Calculated properties

rhombohedral ordered AlSe0.5S0.5 [R3m], Pb on the Al site (next to 1 Al and 3 Se), sublattice concentration 1/14 by DFT (r2SCAN) (remark: doubtful: it includes the strain energy of another functional's geometry) -> substitution energy E_sub 2.5 eV
rock-salt zirconium(IV) carbide [Fm-3m], N on the C site, sublattice concentration 1/16 by DFT (LDA) (remark: doubtful: it includes the strain energy of another functional's geometry) -> substitution energy E_sub -3.0 eV
monoclinic YMg2B6 [P2/m], Hf on the Y site, sublattice concentration 1/4 by optB88-vdW (remark: doubtful: it includes the strain energy of another functional's geometry) -> substitution energy E_sub -1.2 eV
Ga2AlN2As [P3m1], Cd substituting for Al, 1 in 4 by DFT (PBE) (remark: doubtful: it includes the strain energy of another functional's geometry) -> substitution energy E_sub 1.7 eV
hexagonal TiSiC2 [P63mc], Zr on the Ti site, sublattice concentration 1/8 by SCAN (remark: doubtful: it includes the strain energy of another functional's geometry) -> substitution energy E_sub 0.6 eV
tetragonal ordered PbZr0.5Ti0.5O3 [P4mm], Al on the Pb site, sublattice concentration 1/6 by SevenNet-0 (machine-learned potential) -> substitution energy E_sub -1.9 eV
CdHgS2 [R3m], Se substituting for S (next to 3 Cd and 1 Hg), 1 in 14 by MACE-MPA-0 (machine-learned potential) -> substitution energy E_sub 0.0 eV
CrSb2 [Pnnm], Se substituting for Sb, 1 in 16 by MACE-MPA-0 (machine-learned potential) (remark: not the ground state; doubtful: it relaxed to a cell whose proportions differ from the given one's by over 8%) -> substitution energy E_sub -0.5 eV